| Compound | Symmetry | Functional | Drude plasma frequency [eV] |
|---|---|---|---|
| Y2AsTe | P63/mmc | r2SCAN, from the optical spectrum | 3.44 |